1. ZrGe in Pnma, (001) surface, 13.4 Å film: DFT-LDA vacuum work function 4.09 eV
2. tetragonal CuRu2Sc3 in P4/mmm, nickel dopant on a ruthenium site (NiRu), 25% Ni: r²SCAN+rVV10+SOC D(E) averaged from about 0.4 eV below to about 0.4 eV above EF 0.555 states/eV per atom